MoCu2Al (P63/mmc) was studied in HISS, where its N(E) within ~0.2 eV of EF equals 0.346 states/eV per atom, its spin polarization around the Fermi energy equals 27.37 % and its largest atomic spin magnetic moment equals 1.877 μB.
Within HSE06 hybrid DFT, Ba2InTaO6 (Fm-3m) is found to have a formation energy of -2.8 eV atom⁻¹.